Simulation summary

Q: What does r2SCAN+SOC give for C3 Mo2 Ta2(001) (C2/m) (15.6 Å slab)?
A: The average DOS within approximately ±0.2 eV of the Fermi level is 0.385 states/eV per atom.

Task: estimate the LDA result for vanadium-site Ru in A15 V3Co (sublattice concentration 1/24) (remark: doubtful: it includes the strain energy of another functional's geometry).
Answer: substitution energy 0.0 eV

Task: estimate the LDA+U result for Ge-site Cr in Cu2 Ge1 O4 (C2/c) (sublattice concentration 1/4).
Answer: total magnetic moment per cell 1.998 Bohr magnetons and maximum local spin moment 1.859 Bohr magnetons

Task: estimate the PBEsol result for ordered AgAlS0.5Te1.5 (C2).
Answer: formation energy -0.4 eV per atom

Q: What does HSE06 give for Y2Cu3AlGa (Cm)?
A: The calculated energy band gap is 0.0 eV.

Q: What does r2SCAN give for Mo5 Nb1 W6(001) (Immm) (6.7 Å slab)?
A: The average DOS within approximately ±0.2 eV of the Fermi level is 0.904 states/eV per atom.

Q: What does r2SCAN give for Pd3 Rb2 S4(010) (Fddd) (8.0 Å slab)?
A: The WF is 4.5 eV.

Q: What does HSE06 give for Mg3 S1 Se2(100) (Immm) (9.5 Å slab)?
A: The CBM depth below vacuum is 3.5 eV.

Task: estimate the LDA result for ordered Mg0.2Hg0.8Se0.2Te0.8(010) (Imm2) (6.8 Å slab).
Answer: valence band maximum below the vacuum level 5.1 eV

Q: What does HSE06 give for Sr2SnO4 (Cmce)?
A: The volume is 15 Å³ per atom.

Task: estimate the SG4 result for the (110) surface of Ta3Mo3C4 (P4mm) (6.6 Å film) (remark: doubtful: it includes the strain energy of another functional's geometry).
Answer: surface energy per unit area 2.1 J/m²

Q: What does optB86b-vdW give for Zn-site Sb (next to 1 Se and 3 Te) in ordered Mg0.25Zn0.75Se0.5Te0.5 (P3m1) (sublattice concentration 1/12) (remark: doubtful)?
A: The total magnetic moment per cell is 0.446 Bohr magnetons and the maximum local spin moment is 0.093 Bohr magnetons.

Task: estimate the HISS result for Ag2 Cl3 Na1(100) (I4/mmm) (3.9 Å slab).
Answer: CBM depth below vacuum 3.0 eV

Task: estimate the PBEsol result for Ir1 Pd1 Si2(010) (P2_1/m) (8.8 Å slab).
Answer: average DOS within approximately ±0.2 eV of the Fermi level 0.469 states/eV per atom

Q: What does PET-OMat-S (machine-learned potential) give for Sn substituting for Zn (site 2 of 2) in 4H-ZnS (P63mc) (1 in 16)?
A: The substitution energy is 2.2 eV.

Task: estimate the PBEsol result for a neutral Ga-on-P antisite in ordered Ga0.2Al0.8P0.8As0.2 (I-4) (cell size N_atoms = 40).
Answer: total magnetic moment per cell 2 Bohr magnetons and maximum local spin moment 0.271 Bohr magnetons

Task: estimate the PBEsol result for Si5Ge3SnC (Cm).
Answer: volume 20 Å³ per atom

Q: What does r2SCAN give for elpasolite cesium sodium lanthanum chloride (Fm-3m)?
A: The calculated largest gap near E_F is 5.403 eV and the calculated HOMO-LUMO gap is 5.403 eV.

Q: What does PBEsol give for Ag1 Cu1 Ga2 Se4 (Amm2)?
A: The volume is 23 Å³ per atom.

Q: What does HISS+SOC give for the (10-10) surface of Cs2ThI6 (P-3m1) (21.7 Å film)?
A: The valence band maximum below the vacuum level is 6.4 eV.

Q: What does HSE06 give for the (100) surface of Pu2Ni2Sn (P4/mbm) (10.6 Å film) (remark: not the ground state)?
A: The calculated energy band gap is 0.0 eV.

Q: What does PBEsol give for Mo1 Ta2(100) (C2/m) (12.0 Å slab)?
A: The surface energy per unit area is 3.3 J/m².

Q: What does HSEsol give for a thin (110)-oriented layer of Pd1 Pt1 Te4 (thickness t ≈ 12 Å (ordered-cell indices))?
A: The calculated energy band gap is 0.0 eV.

Task: estimate the OFR2 result for ordered Cs0.25K0.75VN2 (P-4m2).
Answer: formation energy -0.9 eV per atom